Simulation summary

adsorbate-free buckled-dimer Si(100)-p(2×2) surface, recoil ejection of Si from the surface, kick 50° from the outward normal at a random open azimuth to the Si atom, which has 3 Si-Si bonds to the surface and is outermost, 1.18 nm² cell at 0 K; HSE06 on r²SCAN geometries (remark: the same calculation in r2SCAN missed its lab check on differences between elements' cohesive energies); ΔE for removal of neutral Si to infinity (all atoms frozen) 6.47 eV